Computed values

We ran optB88-vdW on SrCaScAgTe4 in P2/m (remark: doubtful: the cell and its end members may not have kept one structure) and found that its energy of mixing ΔE$_{mix}$ (reference states: Ca$_{2}$ScAgTe$_{4}$ and Sr$_{2}$ScAgTe$_{4}$, both in space group P2/m) is -15.06 meV per atom.